DFT results

With r2SCAN with half a core hole, we obtain for an O atom (neighbours Ga at 1.89 Å (which has 4 O), In at 2.03 Å (4 O), Zn at 2.09 Å (4 O); 2.01 Å from the defect) at an O vacancy (charge 0; the missing O was bonded to 1 In, 2 Ga and 1 Zn; nearest metals Zn at 1.7 Å, Ga at 1.8 Å, Ga at 1.9 Å, In at 2.5 Å and Zn at 3.7 Å) in low-density amorphous structure of InGaZnO4 at 5.24 grams per cubic centimetre (1 eV broadening, energy scale calibrated to ZnO's measured peak) (remark: not checked against measurements; a learned potential made the glass) a maximum cross-section σ_max of the 1st of 4 O K-edge absorption peaks of 0.87 Mb, a σ_abs at O K-edge peak 2 of 4 of 0.91 Mb, an O K-edge absorption cross section at the 3rd of 4 peaks of 0.71 Mb and a σ_abs at the 4th of 4 O K-edge maxima of 0.51 Mb. With ωB97X-D3(BJ), we obtain for the gas-phase reaction MoH2Cp2 + Si(NH2)4 → MoH2(NHSi(NH2)3)Cp + CpH (second reactant: a molecular model of an amino group; surface modeled: silicon nitride) (remark: the new group bends back onto the metal, which a surface may not allow) a ΔSr(T = 298 K, P = 1 bar) of 25.8 J/(mol K) and a ΔZPVE from reactants to products of -3.5 kJ/mol.